Q: What does HSE06 give for HfAu2 (space group #139)?
A: The density of electronic states g(E) within roughly 0.2 eV on either side of the Fermi level is 0.355 states/eV per atom and the mean Fermi velocity ⟨v_F⟩ is 3.268 10⁵ m/s.

Q: What does r2SCAN give for Ge2Si (space group P-3m1) (-0.75% biaxial strain in the (0001) plane)?
A: The strain energy E_s is 1.723 meV per atom and the average in-plane stress (σ_xx + σ_yy)/2 (tensile > 0) is -1.526 GPa.

Q: What does PBEsol give for CsYIn2Br6 (space group #146)?
A: The lowest optical phonon frequency at Γ (imaginary shown as negative) is 28.69 cm-1, the ⟨ε_∞⟩ is 3.906 and the long-wavelength refractive index n_∞ averaged over polarisation directions is 1.976.

Task: estimate the r²SCAN+D3(BJ) result for Cs2AuCl (space group #123).
Answer: average volume per atom 36.3 Å3/atom

Q: What does optPBE-vdW give for Ta3Nb3As3Sb2P (space group #5)?
A: The formation energy from the elements is -0.38 eV per atom.

Task: estimate the GW (G0W0@HSE06) result for Cu2InScO4 (space group #12).
Answer: computed minimum direct energy gap 3.136 eV

Q: What does SevenNet-0 (machine-learned potential) give for zinc-blende cadmium(II) selenide (space group #216) (+3% biaxial strain in the (111) plane, other dimensions held)?
A: The strain energy E_s is 15.78 meV per atom and the average in-plane stress (σ_xx + σ_yy)/2 (tensile > 0) is 2.619 GPa.

Task: estimate the PET-OMat-S (machine-learned potential) result for PbMgSnHgTe4 (space group #10).
Answer: frequency of the highest optical mode at Γ in the computed cell 217.0 cm-1

Q: What does HSE06 give for InSnSb (space group #156) (-1.5% uniaxial strain along [0001])?
A: The lowest optical phonon frequency at Γ (imaginary shown as negative) is 75.73 cm-1.

Q: What does r2SCAN give for CsCuSe (space group #63) (+1.2% uniaxial strain along [100])?
A: The computed bandgap energy is 1.82 eV.

Task: estimate the PBEsol result for Si4C3Ge (space group P-43m) (at 1.5 GPa) (remark: without LO-TO splitting).
Answer: top zone-centre optical mode 657 cm-1

Q: What does LDA give for Be3HgS4 (space group #215) (remark: doubtful: it includes the strain energy of another functional's geometry)?
A: The mixing energy relative to BeS and HgS in the F-43m structure is 96.93 meV per atom.

Q: What does HSE06 give for PbAu2ZnGa (space group #156)?
A: The average volume per atom is 22.1 Å3/atom.

Task: estimate the HSE06 result for Ir2Au (space group #139).
Answer: average volume per atom 15.3 Å3/atom

Q: What does HISS give for Zr4RhCu (space group #65)?
A: The density of electronic states g(E) within roughly 0.2 eV on either side of the Fermi level is 0.433 states/eV per atom.

Task: estimate the LDA result for KLi2Sb (space group #160).
Answer: electron band mass 0.18 m_0

Task: estimate the PET-OMat-S (machine-learned potential) result for 4H-ZnS (space group P63mc) (+2.4% uniaxial strain along [11-20], other dimensions held).
Answer: strain energy E_s 4.248 meV per atom and uniaxial stress (+ tensile, − compressive) 2.721 GPa

Q: What does PET-OMat-S+D3(BJ) (machine-learned potential) give for B2 potassium hydride (+2.4% biaxial strain in the (001) plane) (remark: without LO-TO splitting)?
A: The top zone-centre optical mode is 406 cm-1.

Task: estimate the AM05 result for Sc2NiAl (space group P4/mmm).
Answer: formation energy from the elements -0.47 eV per atom

Task: estimate the HSE03 result for Cu2SiO4 (space group #122) (+1.6% biaxial strain in the (001) plane).
Answer: maximum spin magnetic moment on a single atom 0.801 μB, strain energy E_s 3.290 meV per atom and average in-plane stress (σ_xx + σ_yy)/2 (tensile > 0) 2.962 GPa

Task: estimate the HSE06 result for MgCdSn2P2As2 (space group #1) (+3% uniaxial strain along [100]).
Answer: computed minimum direct energy gap 1.114 eV, strain energy E_s 3.935 meV per atom and uniaxial stress (+ tensile, − compressive) 1.638 GPa

Task: estimate the HSE06 result for Co2FeSi (space group #225) (-2.4% uniaxial strain along [001]) (remark: without LO-TO splitting).
Answer: top zone-centre optical mode 336 cm-1

Task: estimate the HSE06 result for LaLu3Se4F4 (space group Imm2).
Answer: computed bandgap energy 3.44 eV

Task: estimate the r2SCAN result for Ag2GeS3 (space group #9).
Answer: hole effective mass m_h* harmonically averaged over directions 0.513 m_0

Q: What does HSE06 give for YMoN3 (space group Ama2) (-1.5% biaxial strain in the (010) plane)?
A: The computed minimum direct energy gap is 2.452 eV.

Q: What does optB86b-vdW give for Fe2Co (space group #227)?
A: The average volume per atom is 11.2 Å3/atom.

Q: What does MS1 give for CaCuP (space group #194)?
A: The average volume per atom is 18.7 Å3/atom.

Q: What does PET-OMat-S (machine-learned potential) give for Ba3Hf2O7 (space group #139) (-1.5% biaxial strain in the (100) plane)?
A: The average volume per atom is 15.8 Å3/atom.

Q: What does HSE06 give for niobium monotelluride (NbTe) (space group #187)?
A: The lowest optical phonon frequency at Γ (imaginary shown as negative) is 237.9 cm-1.

Q: What does HSE06 give for HfZrVN3 (space group #186)?
A: The density of electronic states g(E) within roughly 0.4 eV on either side of the Fermi level is 0.189 states/eV per atom.

Task: estimate the PBEsol result for BaAu2Si2 (space group I4/mmm).
Answer: bulk modulus B 91 GPa

Task: estimate the r²SCAN-L result for Cu6GaGe (space group P-6m2).
Answer: computed bandgap energy 0.00 eV